DFT results

Formula; System; Method; Isosteric heat of adsorption [kJ/mol]; Diffusion barrier [RT]; log₁₀[K_H/(mmol g⁻¹ bar⁻¹)]
SiO2 in the SSZ-35 (STF) framework at 8 bar and 325 K; pure Cl2 gas; PBE-D4; 37.0; 2.90; 2.31